Al7 Au1 La2 (No. 115) was studied in PBEsol, where its formation enthalpy equals -0.47 eV atom⁻¹. In4AlAs2Bi3 (Imm2) was studied in r²SCAN (remark: without LO-TO splitting), where its ω_max(Γ) equals 300 cm^-1. Within r²SCAN, Al2 Hg1 Se2 (No. 166) is found to have a formation enthalpy of -0.64 eV atom⁻¹. Within r²SCAN+SOC, Al6 Cu1 Pt2 (No. 164) is found to have a V/N of 16.7 Å³ per atom.